Simulation summary

r2SCAN+rVV10 predicts that La₂RuAlO₆ (lanthanum ruthenium aluminum oxide) [P4/mmm] (at 3 GPa) has a density of electronic states g(E) within roughly 0.2 eV on either side of the Fermi level of 0.164 states/eV per atom and an electron spin polarization in an energy window around E_F of -84.39 %. DFT-PBEsol predicts that Mo₆GaAs (molybdenum gallium arsenide) [Pm3̄] (+2% biaxial strain in the (001) plane) (remark: doubtful) has a density of electronic states g(E) within roughly 0.2 eV on either side of the Fermi level of 0.497 states/eV per atom. optB86b-vdW predicts that LiNbS₃ (lithium niobium sulfide) [R3c] (at 16 GPa) (remark: doubtful) has a density of electronic states g(E) within roughly 0.2 eV on either side of the Fermi level of 0.066 states/eV per atom. SCAN gives ordered Sn₀.₁₂₅Si₀.₈₇₅ [P3m1] (+1.2% uniaxial strain along [0001]) a density of electronic states g(E) within roughly 0.2 eV on either side of the Fermi level of 0.081 states/eV per atom. LAK predicts that hafnium(III) nitride (HfN) [P6₃/mmc] has a density of electronic states g(E) within roughly 0.2 eV on either side of the Fermi level of 0.245 states/eV per atom. DFT (LDA) predicts that TiVWGe₆ (titanium vanadium tungsten germanide) [P2] (+2.4% uniaxial strain along [010]) has a density of electronic states g(E) within roughly 0.2 eV on either side of the Fermi level of 0.499 states/eV per atom. DFT (r2SCAN) gives MoW₂Ge₃Si₃ [I4mm] (+2% biaxial strain in the (001) plane, other dimensions held) (remark: doubtful: the average over energy may be far from the value at the Fermi level itself, and can even change the other way) a density of electronic states g(E) within roughly 0.2 eV on either side of the Fermi level of 0.121 states/eV per atom. DFT-PBEsol predicts that ordered Sn₀.₅Ge₀.₅ [I4̄m2] has a density of electronic states g(E) within roughly 0.2 eV on either side of the Fermi level of 0.429 states/eV per atom and an average band velocity magnitude at E_F of 12.55 10⁵ m/s.